DFT results

trigonal Hf3VAl2C2 [No. 156]
functional: HSE12
atomic volume: 15 Å³ per atom